With r²SCAN+rVV10, we obtain for a wurtzite Al0.67Sc0.33N(0001) film sandwiched between Ti-terminated TiN(111) electrodes under short-circuit conditions (8 cation planes thick, ordered alloy with zigzag chains of the rarer cation, rock-salt TiN strained to fit the film, abrupt single-domain model, with 1/3 H added for each outermost cation at its top interface, polarized away from the top interface) (remark: not checked against measurements; the electrode is strained by up to 5.6%; includes any change in the interface's reconstruction) an energy change from the stoichiometric interface (relative to H2 at 0 K, uncorrected) of -0.34 eV per H added.
With r²SCAN+rVV10, we obtain for a short-circuited Pt(111)/Hf0.5Zr0.5O2(111)/Pt(111) capacitor with the film in the ferroelectric Pca2_1 phase (6 cation planes thick, ordered alloy, fcc Pt strained to fit the film, abrupt single-domain model, polarization counted from cubic fluorite, with 1/2 H added for each outermost cation at its top interface, polarized away from the top interface) (remark: not checked against measurements; an electrode reconstructed in the reference capacitor; includes any change in the interface's reconstruction) an energy change from the stoichiometric interface (relative to H2 at 0 K, uncorrected) of -0.15 eV per H added.